DFT results

crystal  space group  case  functional  remark  result  experimental value
Ba2CuN2  I4/mmm  -  HSE06 hybrid DFT  -  density of states within about 0.4 eV of the Fermi level 0.508 states/eV per atom  -
Hf4TaSe10  P-3m1, No. 164  neutral Hf-on-Se antisite defect (site 3 of 5), 45-atom simulation cell  r2SCAN+D3(BJ)  -  mean outward shift of the defect site's first shell of neighbours -0.086 Å; largest shift of a host atom 0.210 Å  -
MnRh2S4  I4_1/amd, No. 141  Cu substitutional on Mn, substituted fraction x = 1/4  DFT-LDA  -  net spin moment of the cell 4 μB; largest spin moment on one atom 4.048 μB  -
GeS2  Pc  -  GW (G0W0 from r2SCAN)  -  calculated widest gap near the Fermi level 4.304 eV; calculated gap between filled and empty levels 4.304 eV  GeS2 (amorphous, glass): optical gap = 3.2 eV (approximate)
ReSeTe  -  neutral Te-on-Se antisite (site 2 of 2) in a sheet, 36-atom cell, from the pure elements  PET-OMat-S (machine-learned potential)  -  defect formation energy 0.40 eV  -
Hf2CoNi6  -  (001) film, about 12 Å thick (on the ordered crystal's own axes), with Pt for the outermost Ni  WC  -  calculated band gap 0.00 eV  -
In8GaSn6  R-3  (0001) surface, 12.7 Å film  r2SCAN meta-GGA  -  work function 4.02 eV  -
La2GeI2  R-3m, No. 166  -  DFT-LDA  doubtful: it includes the strain energy of another functional's geometry  energy of formation -1.46 eV per atom  -
Y5SbBi4  Immm  neutral Bi vacancy (site 1 of 2), 30-atom cell, from the pure elements  DFT (PBEsol)  -  defect formation energy 2.87 eV  -
TaVMoC2  R3m, No. 160  neutral Mo-site vacancy, 35-atom simulation cell  TASK  -  density of states within about 0.4 eV of the Fermi level 0.479 states/eV per atom  -
Mg3Y3Ag2Zn  P31m, No. 157  neutral Mg-on-Ag antisite defect, 27-atom simulation cell  optPBE-vdW  -  density of states within about 0.4 eV of the Fermi level 0.799 states/eV per atom  -
La4Pt3Cu  Pmm2  Al substituting for Pt (site 3 of 3), 1 in 12  PET-MAD-S 1.6 (machine-learned potential)  -  substitution energy 1.94 eV  -
Sn2PbP2Se6  P-3, No. 147  -  DFT (PBEsol)  -  bulk modulus 38 GPa  -
Mg2Cd2Se3Te  R3m, No. 160  neutral Cd-site vacancy (next to 4 Se), 32-atom simulation cell  HISS  doubtful: the moment doesn't fit the electron count, so bands are partly filled on this k-mesh  calculated widest gap near the Fermi level 2.026 eV; calculated gap between filled and empty levels 0.000 eV; net spin moment of the cell 1.487 μB; largest spin moment on one atom 0.310 μB  -
NbRhPtZn  I-4m2, No. 119  neutral H interstitial defect, vs. pure elements, 32 atoms/cell  HSE06 hybrid DFT  doubtful: it includes the strain energy of another functional's geometry  defect formation energy 0.70 eV  -
Ga6AlP3As4  Imm2, No. 44  -  WC  -  calculated widest gap near the Fermi level 1.152 eV; calculated gap between filled and empty levels 1.152 eV  -
Sc6Zn6Sn2Si  C2/m, No. 12  -  PET-OMat-S (machine-learned potential)  -  transverse speed of sound in a polycrystal 2.807 km/s; elastic Debye temperature 349.6 K  -
Ca5Ge3  I4/mcm, No. 140  neutral Ge interstitial, Ge-rich limit, 32-atom supercell  r2SCAN meta-GGA  -  defect formation energy 0.66 eV  -
NiCuZnAl  P4mm, No. 99  Sn substitutional on Al, substituted fraction x = 1/8  r2SCAN meta-GGA  -  substitution energy 1.62 eV  -
In2Ga2STe3  R3m, No. 160  -  HISS  -  calculated band gap 0.00 eV  -
ScCoIn5  P4/mmm, No. 123  Cu substitutional on Co, substituted fraction x = 1/4  DFT (PBEsol)  -  density of states within about 0.4 eV of the Fermi level 0.442 states/eV per atom  -
Hf2NiAsP  P6_3/mmc, No. 194  Pt substitutional on Ni, substituted fraction x = 1/6  TM  -  density of states within about 0.4 eV of the Fermi level 0.243 states/eV per atom  -
YAgPd6O8  Pm-3  N substituting for O, 1 in 16  HSE06 hybrid DFT  -  calculated widest gap near the Fermi level 0.497 eV; calculated gap between filled and empty levels 0.497 eV; largest spin moment on one atom 0.536 μB  -
Cs2ThH2S4  P-1  -  MACE-MPA-0 (machine-learned potential)  -  shear modulus (Hill average) 8.46 GPa; Young's modulus (Hill average) 21.75 GPa; Poisson's ratio (Hill average) 0.286; longitudinal speed of sound in a polycrystal 2.688 km/s; transverse speed of sound in a polycrystal 1.472 km/s; elastic Debye temperature 157.8 K  -